Calculated properties

Q: What does r2SCAN give for a (110)-oriented CoPt3 surface (P4/mmm, no. 123) (5.8 Å thick layer)?
A: The density of states within about 0.2 eV of the Fermi level is 1.049 states/eV per atom, the spin polarisation near the Fermi level is -32.34 % and the largest spin moment on one atom is 2.313 μB.

Task: estimate the r2SCAN result for Ca3PdNi (P21/m).
Answer: density of states within about 0.2 eV of the Fermi level 0.493 states/eV per atom

Task: estimate the r2SCAN+rVV10 result for a (110)-oriented β′-TiNi2Al surface (8.2 Å thick layer).
Answer: density of states within about 0.2 eV of the Fermi level 0.659 states/eV per atom

Q: What does r2SCAN+rVV10 give for a (11-20)-oriented NiSiP2 surface (P3m1, no. 156) (8.6 Å thick layer)?
A: The density of states within about 0.2 eV of the Fermi level is 0.363 states/eV per atom.